Calculated properties

crystal; symmetry; case; theory; remark; result
Ni3CoFe(110) surface; I4mm, #107; 5.2 Å slab; MEAM (force field); -; surface energy σ 2.05 J m⁻²
MgMn2Cl6; C2/m; neutral Mn vacancy, 36-atom cell; LDA; not the ground state; "total spin moment ms of the cell 33 μB; largest atomic spin magnetic moment 4.769 μB"
BaNiSi; Cmce; (001) surface, 11.3 Å film; r2SCAN; -; surface energy σ 1.18 J m⁻²
Pb2HgO2Cl2; C2/m; (110) surface, 7.3 Å film; SCAN+rVV10; -; ionization potential 7.02 eV
SnGeSi2O8; P2/m, #10; -; N12; -; "calculated maximum bandgap in the neighbourhood of the Fermi energy 2.773 eV; calculated E_LUMO − E_HOMO 2.773 eV"
CuIrMg3(010) surface; Cmcm, #63; 16.4 Å slab; r²SCAN+SOC; -; work function φ 2.97 eV
AlW2; -; film with its surfaces parallel to the (11-20) planes, around 13 Å thick, {110} surface in the parent cubic setting, substitutional Ge on the outermost Al sites; r2SCAN; -; density of states N(E) averaged over approximately EF ± 0.2 eV 0.484 states/eV per atom
scheelite-type lithium scandium tetrafluoride(001) surface; -; 12.5 Å slab; optPBE-vdW; -; calculated min. direct gap 6.057 eV
rock salt ruthenium monohydride; -; -; SevenNet-0 (machine-learned potential); -; mean atomic volume 8.5 A^3/atom
AuPt2Ba6(10-10) surface; P-31m, #162; 20.5 Å slab; WC; doubtful: it includes the strain energy of another functional's geometry; surface energy σ 0.75 J m⁻²
InTl4I5(010) surface; Immm, #71; 10.3 Å slab; r2SCAN; -; ionization potential 5.28 eV
Ag2Pt; -; film with its surfaces parallel to the (10-11) planes, parent-cubic {511} orientation, with a thickness of about 11 Å; PBEsol; -; work function φ 4.75 eV